Calculations on gaseous CrOF2 (name: difluorooxochromium) with binary-encounter-Bethe (BEB) theory on Hartree-Fock orbitals with an ωB97M-V threshold (remark: not checked against measurements; Hartree-Fock's electronic state may differ from DFT's) yield a σ_ion (total, electron impact, 100 eV) of 5.69 Å², a σ_ion (total, electron impact, 200 eV) of 5.41 Å², a σ_ion (total, electron impact, 500 eV) of 3.69 Å² and a σ_ion (total, electron impact, 1000 eV) of 2.38 Å².
Calculations on gaseous AsH2(OEt) (name: ethoxyarsine) with binary-encounter-Bethe (BEB) theory on Hartree-Fock orbitals with an ωB97M-V threshold (remark: not checked against measurements) yield a σ_ion (total, electron impact, 100 eV) of 10.7 Å², a σ_ion (total, electron impact, 200 eV) of 8.50 Å², a σ_ion (total, electron impact, 500 eV) of 4.98 Å² and a σ_ion (total, electron impact, 1000 eV) of 3.01 Å².
With binary-encounter-Bethe (BEB) theory on Hartree-Fock orbitals with an ωB97M-V threshold, we obtain for gaseous SnF4(PH3) (name: tetrafluoro(phosphine)tin) (remark: not checked against measurements) a σ_ion (total, electron impact, 100 eV) of 10.1 Å², a σ_ion (total, electron impact, 200 eV) of 8.91 Å², a σ_ion (total, electron impact, 500 eV) of 5.70 Å² and a σ_ion (total, electron impact, 1000 eV) of 3.58 Å².
With binary-encounter-Bethe (BEB) theory on Hartree-Fock orbitals with an ωB97M-V threshold, we obtain for gaseous SbO(OH)2 (name: dihydroxooxoantimony) (remark: not checked against measurements) a σ_ion (total, electron impact, 100 eV) of 8.11 Å², a σ_ion (total, electron impact, 200 eV) of 6.82 Å², a σ_ion (total, electron impact, 500 eV) of 4.19 Å² and a σ_ion (total, electron impact, 1000 eV) of 2.59 Å².
With binary-encounter-Bethe (BEB) theory on Hartree-Fock orbitals with an ωB97M-V threshold, we obtain for gaseous Ga(SiCl3)Cl2 (name: dichloro(trichlorosilyl)gallium) (remark: not checked against measurements) a σ_ion (total, electron impact, 100 eV) of 18.8 Å², a σ_ion (total, electron impact, 200 eV) of 14.8 Å², a σ_ion (total, electron impact, 500 eV) of 8.71 Å² and a σ_ion (total, electron impact, 1000 eV) of 5.32 Å².
With binary-encounter-Bethe (BEB) theory on Hartree-Fock orbitals with an ωB97M-V threshold, we obtain for gaseous AlH2(vinyl) (name: dihydrido(vinyl)aluminium) (remark: not checked against measurements) a σ_ion (total, electron impact, 100 eV) of 8.19 Å², a σ_ion (total, electron impact, 200 eV) of 6.21 Å², a σ_ion (total, electron impact, 500 eV) of 3.52 Å² and a σ_ion (total, electron impact, 1000 eV) of 2.10 Å².
Calculations on gaseous MnOCl2 (name: dichlorooxomanganese) with binary-encounter-Bethe (BEB) theory on Hartree-Fock orbitals with an ωB97M-V threshold (remark: not checked against measurements; its ionization threshold is unsure; Hartree-Fock's electronic state may differ from DFT's) yield a σ_ion (total, electron impact, 100 eV) of 9.55 Å², a σ_ion (total, electron impact, 200 eV) of 7.86 Å², a σ_ion (total, electron impact, 500 eV) of 4.81 Å² and a σ_ion (total, electron impact, 1000 eV) of 2.97 Å².
Calculations on gaseous IrOCl (name: chlorooxoiridium) with binary-encounter-Bethe (BEB) theory on Hartree-Fock orbitals with an ωB97M-V threshold (remark: not checked against measurements; Hartree-Fock's electronic state may differ from DFT's) yield a σ_ion (total, electron impact, 100 eV) of 8.74 Å², a σ_ion (total, electron impact, 200 eV) of 7.24 Å², a σ_ion (total, electron impact, 500 eV) of 4.41 Å² and a σ_ion (total, electron impact, 1000 eV) of 2.71 Å².
Calculations on gaseous NbO(OH)3 (name: trihydroxooxoniobium) with binary-encounter-Bethe (BEB) theory on Hartree-Fock orbitals with an ωB97M-V threshold (remark: not checked against measurements; Hartree-Fock's electronic state may differ from DFT's) yield a σ_ion (total, electron impact, 100 eV) of 10.5 Å², a σ_ion (total, electron impact, 200 eV) of 9.10 Å², a σ_ion (total, electron impact, 500 eV) of 5.73 Å² and a σ_ion (total, electron impact, 1000 eV) of 3.57 Å².
Calculations on gaseous BHMe2 (name: dimethylborane) with binary-encounter-Bethe (BEB) theory on Hartree-Fock orbitals with an ωB97M-V threshold (remark: not checked against measurements) yield a σ_ion (total, electron impact, 100 eV) of 7.95 Å², a σ_ion (total, electron impact, 200 eV) of 6.22 Å², a σ_ion (total, electron impact, 500 eV) of 3.60 Å² and a σ_ion (total, electron impact, 1000 eV) of 2.17 Å².
Calculations on gaseous PbF2 (name: lead difluoride) with binary-encounter-Bethe (BEB) theory on Hartree-Fock orbitals with an ωB97M-V threshold (remark: not checked against measurements; too low, as an outer core shell is left out) yield a σ_ion (total, electron impact, 100 eV) of 5.27 Å², a σ_ion (total, electron impact, 200 eV) of 4.58 Å², a σ_ion (total, electron impact, 500 eV) of 2.91 Å² and a σ_ion (total, electron impact, 1000 eV) of 1.82 Å².
Calculations on gaseous AlCl2(OSiH3) (name: dichloro(siloxo)aluminium) with binary-encounter-Bethe (BEB) theory on Hartree-Fock orbitals with an ωB97M-V threshold (remark: not checked against measurements) yield a σ_ion (total, electron impact, 100 eV) of 12.9 Å², a σ_ion (total, electron impact, 200 eV) of 10.1 Å², a σ_ion (total, electron impact, 500 eV) of 5.83 Å² and a σ_ion (total, electron impact, 1000 eV) of 3.51 Å².
With binary-encounter-Bethe (BEB) theory on Hartree-Fock orbitals with an ωB97M-V threshold, we obtain for gaseous GeF4(OMe2) (name: (dimethyl ether)tetrafluorogermanium) (remark: not checked against measurements) a σ_ion (total, electron impact, 100 eV) of 12.4 Å², a σ_ion (total, electron impact, 200 eV) of 11.0 Å², a σ_ion (total, electron impact, 500 eV) of 7.10 Å² and a σ_ion (total, electron impact, 1000 eV) of 4.47 Å².
Calculations on gaseous SeF3 (name: selenium trifluoride) with binary-encounter-Bethe (BEB) theory on Hartree-Fock orbitals with an ωB97M-V threshold (remark: not checked against measurements) yield a σ_ion (total, electron impact, 100 eV) of 5.82 Å², a σ_ion (total, electron impact, 200 eV) of 5.31 Å², a σ_ion (total, electron impact, 500 eV) of 3.49 Å² and a σ_ion (total, electron impact, 1000 eV) of 2.22 Å².
Calculations on gaseous MnO2Cl (name: chlorodioxomanganese) with binary-encounter-Bethe (BEB) theory on Hartree-Fock orbitals with an ωB97M-V threshold (remark: not checked against measurements; its ionization threshold is unsure; Hartree-Fock's electronic state may differ from DFT's; a ground state's spin is unsure) yield a σ_ion (total, electron impact, 100 eV) of 7.86 Å², a σ_ion (total, electron impact, 200 eV) of 6.76 Å², a σ_ion (total, electron impact, 500 eV) of 4.29 Å² and a σ_ion (total, electron impact, 1000 eV) of 2.69 Å².
Calculations on gaseous TiHCl3 (name: trichlorohydridotitanium) with binary-encounter-Bethe (BEB) theory on Hartree-Fock orbitals with an ωB97M-V threshold (remark: not checked against measurements; Hartree-Fock's electronic state may differ from DFT's) yield a σ_ion (total, electron impact, 100 eV) of 11.7 Å², a σ_ion (total, electron impact, 200 eV) of 9.28 Å², a σ_ion (total, electron impact, 500 eV) of 5.42 Å² and a σ_ion (total, electron impact, 1000 eV) of 3.28 Å².
Calculations on gaseous FeOCl2 (name: dichlorooxoiron) with binary-encounter-Bethe (BEB) theory on Hartree-Fock orbitals with an ωB97M-V threshold (remark: not checked against measurements; its ionization threshold is unsure; Hartree-Fock's electronic state may differ from DFT's) yield a σ_ion (total, electron impact, 100 eV) of 9.40 Å², a σ_ion (total, electron impact, 200 eV) of 7.77 Å², a σ_ion (total, electron impact, 500 eV) of 4.77 Å² and a σ_ion (total, electron impact, 1000 eV) of 2.96 Å².
Calculations on gaseous TiCl4(NH3) (name: amminetetrachlorotitanium) with binary-encounter-Bethe (BEB) theory on Hartree-Fock orbitals with an ωB97M-V threshold (remark: not checked against measurements; Hartree-Fock's electronic state may differ from DFT's) yield a σ_ion (total, electron impact, 100 eV) of 17.5 Å², a σ_ion (total, electron impact, 200 eV) of 13.8 Å², a σ_ion (total, electron impact, 500 eV) of 8.05 Å² and a σ_ion (total, electron impact, 1000 eV) of 4.86 Å².
Calculations on gaseous CF3CH=CHCF3 (name: (E)-1,1,1,4,4,4-hexafluoro-2-butene) with binary-encounter-Bethe (BEB) theory on Hartree-Fock orbitals with an ωB97M-V threshold (remark: not checked against measurements) yield a σ_ion (total, electron impact, 100 eV) of 11.4 Å², a σ_ion (total, electron impact, 200 eV) of 10.6 Å², a σ_ion (total, electron impact, 500 eV) of 7.04 Å² and a σ_ion (total, electron impact, 1000 eV) of 4.50 Å².
Calculations on gaseous TiF4(SMe2) (name: (dimethyl sulfide)tetrafluorotitanium) with binary-encounter-Bethe (BEB) theory on Hartree-Fock orbitals with an ωB97M-V threshold (remark: not checked against measurements; Hartree-Fock's electronic state may differ from DFT's) yield a σ_ion (total, electron impact, 100 eV) of 14.5 Å², a σ_ion (total, electron impact, 200 eV) of 12.6 Å², a σ_ion (total, electron impact, 500 eV) of 7.94 Å² and a σ_ion (total, electron impact, 1000 eV) of 4.97 Å².
Calculations on gaseous In(SiCl3)Cl2 (name: dichloro(trichlorosilyl)indium) with binary-encounter-Bethe (BEB) theory on Hartree-Fock orbitals with an ωB97M-V threshold (remark: not checked against measurements) yield a σ_ion (total, electron impact, 100 eV) of 19.7 Å², a σ_ion (total, electron impact, 200 eV) of 15.6 Å², a σ_ion (total, electron impact, 500 eV) of 9.16 Å² and a σ_ion (total, electron impact, 1000 eV) of 5.56 Å².
With binary-encounter-Bethe (BEB) theory on Hartree-Fock orbitals with an ωB97M-V threshold, we obtain for gaseous SiH(OMe)3 (name: trimethoxysilane) (remark: not checked against measurements) a σ_ion (total, electron impact, 100 eV) of 15.4 Å², a σ_ion (total, electron impact, 200 eV) of 12.7 Å², a σ_ion (total, electron impact, 500 eV) of 7.68 Å² and a σ_ion (total, electron impact, 1000 eV) of 4.71 Å².
Calculations on gaseous PbCl2 (name: lead dichloride) with binary-encounter-Bethe (BEB) theory on Hartree-Fock orbitals with an ωB97M-V threshold (remark: not checked against measurements; too low, as an outer core shell is left out) yield a σ_ion (total, electron impact, 100 eV) of 9.80 Å², a σ_ion (total, electron impact, 200 eV) of 7.33 Å², a σ_ion (total, electron impact, 500 eV) of 4.10 Å² and a σ_ion (total, electron impact, 1000 eV) of 2.43 Å².
With binary-encounter-Bethe (BEB) theory on Hartree-Fock orbitals with an ωB97M-V threshold, we obtain for gaseous N2H2 (name: diazene) (remark: not checked against measurements) a σ_ion (total, electron impact, 100 eV) of 4.06 Å², a σ_ion (total, electron impact, 200 eV) of 3.38 Å², a σ_ion (total, electron impact, 500 eV) of 2.05 Å² and a σ_ion (total, electron impact, 1000 eV) of 1.26 Å².